When a near-interfacial V_Si center in a HfSiO4-on-Si(001) stack (3.1 Å into the Si from interface 1, the upper (001) face of Si against HfSiO4, at a site bonded to 4 Si) is calculated with HSE06 (remark: one site in one model; one charge is only metastable; includes a wider rearrangement of the stack; the defect moves or rebonds away from this site; this method missed its lab check), the vertical trap level ET − EV(Si) for charge -1 → 0 is 1.21 eV, the lattice relaxation energy following the vertical -1 → 0 transition is 0.15 eV and the mass-weighted structural difference between the equilibrium geometries in charge states 0 and -1 is 2.8 amu^½ Å.